Formula; Space group; Case; Method; Density of states within about 0.4 eV of the Fermi level [states/eV per atom]
niobium tungsten carbide (Nb4W2C5); C2, No. 5; vanadium-on-W substitution, 25% V; r2SCAN+SOC; 0.393
HfZrTi4N6; P3m1; neutral Hf-on-Ti antisite (site 1 of 4), 48-atom cell; GGA-PBEsol; 0.382
hafnium tantalum nitride (HfTa5N6); P-3m1, No. 164; Zr-on-Hf substitution (Zr_{Hf}), 1 in 4; GGA-PBEsol; 0.302
intermetallic TaRuRh2; P4/mmm, No. 123; Pt-on-Ru substitution (Pt_{Ru}), 1 in 8; HSE; 0.442
hafnium tantalum niobium carbide (HfTa2NbC4); Pmm2, No. 25; -; LDA; 0.318
L12 Pt3Sn; -; Be-on-Pt substitution (Be_{Pt}), 16.7% Be; HSE; 0.328
magnesium lanthanum palladium arsenide (MgLa2Pd3As4); P-4m2, No. 115; neutral Pd vacancy defect (Vac_{Pd}) (4-fold site), 40-atom cell; r²SCAN; 0.327
Pt5Ag7; Pm; neutral Ag vacancy (site 6 of 7), 36-atom cell; r²SCAN; 0.470
intermetallic VNi2Al; P4/mmm, No. 123; neutral vanadium on the Ni site, 32-atom cell; GGA-PBEsol; 0.874
intermetallic YPt4Ga2Al; R-3m, No. 166; In-on-Al substitution (In_{Al}), 1 in 4; LDA; 0.307
zirconium palladium phosphide (ZrPd2P2); P-3m1, No. 164; neutral interstitial C (C_{i}), 30-atom cell; GGA-PBEsol; 0.516
titanium molybdenum rhenium sulfide (TiMoReS6); -; neutral Mo on the S site (Mo_{S}) (next to 2 Mo and 1 Ti) in a sheet, 27-atom cell; optB88-vdW; 0.226